First-principles data

| Compound | Case | Method | Remark | Quadrupole coupling C_Q of ¹⁷O [MHz] |
|---|---|---|---|---|
| amorphous InGaZnO4 of low density (5.53 g/cm³) | O atom (bonded to 2 In and 1 Ga at 1.84 to 2.34 Å), defect-free, quenched sample 5 | HSE06 on r²SCAN geometries | such values missed their lab check; a learned potential made the glass | 6.20 |